crystal & space group & system & method & remark & result \\
\hline
antifluorite Mg2Ge & Fm-3m & - & HSE06+BSE & - & median energy of the optical transitions 2.820 eV \\
La$_{6}$IrO$_{12}$ & R$\bar{3}$ & (0001) in-plane biaxial strain of +3% & r²SCAN & doubtful: two programs disagree under PBEsol & median energy of the optical transitions 6.816 eV \\
SiSn & P63mc & - & GGA-PBEsol & - & median energy of the optical transitions 2.998 eV; energy relative to the P3m1 structure 0.89 meV/atom \\
InSiTe$_{3}$ & P$\bar{3}$1m & - & r2SCAN+D3(BJ) & - & median energy of the optical transitions 3.612 eV \\
K$_{3}$Ca$_{2}$F$_{7}$ & I4/mmm & - & r²SCAN & - & median energy of the optical transitions 15.59 eV \\
Ag$_{3}$P$_{11}$ & Cm & ε$_{biax}$ = +2% in the (100) plane, all other strains zero & r²SCAN & - & median energy of the optical transitions 4.198 eV; energy relative to the unstrained cell 6.481 meV/atom; mean in-plane stress, positive in tension 2.482 GPa \\
SrCu$_{2}$SiS$_{4}$ & I$\bar{4}$2m & - & r²SCAN & - & median energy of the optical transitions 6.214 eV \\
CuNbO$_{3}$ & P2$_{1}$/c & (001) in-plane biaxial strain of +2% & r²SCAN & - & median energy of the optical transitions 3.305 eV; energy relative to the unstrained cell 5.699 meV/atom; mean in-plane stress, positive in tension 4.160 GPa \\
CH$_{4}$ & I$\bar{4}$3m & - & LDA & - & median energy of the optical transitions 11.56 eV \\
K$_{2}$SnCl$_{4}$I$_{2}$ & I4/mmm & using the Rb$_{2}$SnCl$_{4}$I$_{2}$ cell parameters & r²SCAN & - & median energy of the optical transitions 8.091 eV \\
AuCuBi$_{2}$O$_{2}$S$_{2}$ & P$\bar{4}$m2 & - & G0W0+BSE & - & median energy of the optical transitions 4.055 eV \\
orthorhombic SiS$_{2}$ & - & ε$_{biax}$ = -4.5% in the (010) plane, all other strains zero & r2SCAN+D3(BJ) & - & median energy of the optical transitions 7.803 eV; energy relative to the unstrained cell 25.00 meV/atom; mean in-plane stress, positive in tension -3.857 GPa \\
CdSnO$_{3}$ & R$\bar{3}$c & (0001) in-plane biaxial strain of -2% & GGA-PBEsol & - & median energy of the optical transitions 7.751 eV; energy relative to the unstrained cell 11.27 meV/atom; mean in-plane stress, positive in tension -7.194 GPa \\
cubic GeTiO$_{3}$ & - & - & r²SCAN & - & median energy of the optical transitions 4.962 eV \\
AlAsSiS & P3m1 & ε$_{biax}$ = +1% in the (0001) plane, all other strains zero & HSE06+BSE & - & median energy of the optical transitions 4.715 eV \\
Mg2Zn2S2TeSe & Pm & on the lattice of Mg2Cd2S2TeSe & r²SCAN & - & median energy of the optical transitions 5.824 eV \\
AgAlO2 & Pna21 & - & GGA-PBEsol & - & median energy of the optical transitions 7.203 eV \\
NaAlTiSe$_{4}$ & I$\bar{4}$ & - & r²SCAN & - & median energy of the optical transitions 4.280 eV \\
Ca$_{3}$CdS$_{4}$ & Pmmm & - & mBJ & - & median energy of the optical transitions 6.906 eV \\
GaCl$_{3}$ & P$\bar{1}$ & at a pressure of 2 GPa & r2SCAN+D3(BJ) & - & median energy of the optical transitions 9.854 eV \\
CdAlF5 & Immm & on the lattice of CuAlF5 & r²SCAN & - & median energy of the optical transitions 17.50 eV \\
Mg2HgCdTe4 & P3m1 & - & r²SCAN & - & median energy of the optical transitions 4.660 eV \\
CdSnSi$_{2}$O$_{7}$ & C2 & - & GGA-PBEsol & - & median energy of the optical transitions 10.27 eV; hole mass (harmonic mean over directions) 1.797 m_e \\
Sr2SI2 & P-3m1 & - & HSE06+BSE & - & median energy of the optical transitions 6.221 eV \\